When TiBeBC (P-3m1) is calculated with r2SCAN+rVV10, the formation energy from the elements is -0.74 eV atom⁻¹. When U3Pd3Sb4 (I-43d) is calculated with GGA-PBE, the formation energy from the elements is -0.48 eV atom⁻¹. We ran r2SCAN+D4 on SbSICl8 (C2/m) and found that its formation energy from the elements is -0.57 eV atom⁻¹. We ran r2SCAN+U on Tl3CrO4 (P21) and found that its formation energy from the elements is -1.32 eV atom⁻¹. When YPd2Cd (Fm-3m) is calculated with r²SCAN, the formation energy from the elements is -0.75 eV atom⁻¹. When LiMn2Rh5Sb2 (R3m) is calculated with r²SCAN, the formation energy from the elements is -0.51 eV atom⁻¹. When As2O3 (Pnma) (treated as non-magnetic) is calculated with r²SCAN, the formation energy from the elements is -1.16 eV atom⁻¹. As measured, As2O3 (phase not stated) has a formation enthalpy of -656.8 kJ/mol, or -1.361 eV/atom. We ran r²SCAN on HfNi3B2 (P6/mmm) and found that its formation energy from the elements is -0.47 eV atom⁻¹. We ran r2SCAN+rVV10 on Pd2HgSb2 (P63/mmc) and found that its formation energy from the elements is -0.24 eV atom⁻¹. When CdZnV4O8 (I-4) is calculated with r2SCAN+U, the formation energy from the elements is -2.26 eV atom⁻¹. When P4TeS4 (P1) is calculated with r2SCAN+D4, the formation energy from the elements is -0.09 eV atom⁻¹. When Li3Si (Cm) is calculated with GGA-PBE, the formation energy from the elements is -0.21 eV atom⁻¹. We ran r2SCAN+rVV10 on GaNbBr8 (Cmcm) (no spin) and found that its formation energy from the elements is -0.97 eV atom⁻¹. When β-pyrochlore KOs2O6 is calculated with r²SCAN, the formation energy from the elements is -1.31 eV atom⁻¹. We ran rev-vdW-DF2 on La2CI2 (R-3m) and found that its formation energy from the elements is -0.94 eV atom⁻¹. We ran r²SCAN on AgSiBTe4 (I-4) and found that its formation energy from the elements is 0.03 eV atom⁻¹.